First-principles data

W substitution for Si at the (113) TB of C54 TiSi₂, area per solute 0.72 nm², axis convention a < b < c by RPBE (remark: not checked against measurements; the fracture surfaces are metastable) → Rice-Wang change in work of separation per solute atom, solute left in its as-cleaved position (negative if embrittling) 1.01 eV
Cl at the fcc Cu Σ9 (221)[11̄0] symmetric tilt GB, one solute per 0.77 nm² of boundary area by RPBE (remark: only its sign in r2SCAN was checked against measurements) → Rice-Wang change in work of separation per solute atom, solute left in its as-cleaved position (negative if embrittling) -2.69 eV
Ni at the Σ5 (210)[001] symmetric tilt grain boundary in fcc Rh, one solute atom per 0.81 nm² by PBEsol (remark: only its sign in r2SCAN was checked against measurements) → Rice-Wang change in work of separation per solute atom, solute at its most stable site on either fracture surface (negative if embrittling) -0.18 eV
K at the Σ7 (321)[-111] symmetric tilt grain boundary in fcc Au, one solute atom per 0.95 nm² by r²SCAN (remark: only its sign was checked against measurements) → Rice-Wang change in work of separation per solute atom, solute left in its as-cleaved position (negative if embrittling) -1.50 eV, solute-induced change in work of separation, without solute migration to a more stable surface site -0.25 J/m^2
H at the Σ7 [1̄11] symmetric tilt boundary with a (321) boundary plane in bcc Mo, one solute per 0.93 nm² of boundary area by PBEsol (remark: only its sign in r2SCAN was checked against measurements) → Rice-Wang change in work of separation per solute atom, solute left in its as-cleaved position (negative if embrittling) -0.41 eV
substitutional Si at the Ni site of the Σ5 (210)[001] symmetric tilt grain boundary in CsCl-type NiAl, one solute per 0.73 nm² of boundary area by RPBE (remark: not checked against measurements) → Rice-Wang change in work of separation per solute atom, solute at its most stable site on either fracture surface (negative if embrittling) -0.89 eV
interstitial F at the Σ5 (310)[001] symmetric tilt grain boundary in L12 Al3Sc, one solute atom per 1.06 nm² by r²SCAN (remark: not checked against measurements) → Rice-Wang change in work of separation per solute atom, solute at its most stable site on either fracture surface (negative if embrittling) -1.42 eV, solute-induced change in work of separation, with the solute at its most stable site on either fracture surface -0.22 J/m^2, FS segregation energy of the solute from an interstitial site in bulk Al₃Sc, minimum-energy site on either fracture surface (negative = bound) -2.89 eV
Ni→Al substitution (Ni in place of Al) at the Σ3 (111)[11̄0] symmetric tilt GB in CsCl-structure RhAl, one solute per 0.61 nm² of boundary area by PBEsol (remark: not checked against measurements; the fracture surfaces are metastable) → Rice-Wang change in work of separation per solute atom, solute at its most stable site on either fracture surface (negative if embrittling) 0.33 eV
substitutional P on Ni sites at the NiAl(110)/3C-SiC(111) interface (Si-terminated SiC), 1 solute per 1.16 nm², 10:14 surface unit cell match, twist angle 10.9°, SiC strain 1.4% and -0.6% by RPBE (remark: the same calculation in r2SCAN missed its lab check; an idealized interface, with no sites tried inside the SiC) → solute-induced change in the work of separation per solute atom in the Rice-Wang model, solute on the NiAl side after fracture (negative = embrittling) -0.39 eV
P substituting for Si at the coincidence interface of Si-terminated CoSi2(111) with β-Si3N4(0001), one solute atom per 0.49 nm², matched at 4:1 surface cells, rotated by 0°, Si3N4 strained by -1.2% and -1.2% by RPBE (remark: the same calculation in r2SCAN missed its lab check; an idealized interface, with no sites tried inside the Si3N4; the fracture surfaces are metastable) → solute-induced change in the work of separation per solute atom in the Rice-Wang model, solute on the CoSi₂ side after fracture (negative = embrittling) -0.88 eV
Cu at the coincidence interface of Rh(111) with Ti-terminated TiN(111), one solute atom per 1.00 nm², matched at 16:13 surface cells, rotated by 13.9°, TiN strained by -0.4% and -0.4% by r²SCAN (remark: this method missed its lab check; an idealized interface, with no sites tried inside the TiN; the conductor would break within itself first) → Rice-Wang strengthening energy per solute atom (positive = strengthening, negative = embrittling), solute remaining on the Rh surface -0.20 eV, ΔW_sep (solute on the Rh fracture surface) -0.03 J/m^2
S at the (101̄2)[12̄10] symmetric tilt grain boundary of hcp Ru, one solute per 0.69 nm² of boundary area by r²SCAN (remark: only its sign was checked against measurements) → Rice-Wang change in work of separation per solute atom, solute at its most stable site on either fracture surface (negative if embrittling) -3.34 eV, solute-induced change in work of separation, with the solute at its most stable site on either fracture surface -0.78 J/m^2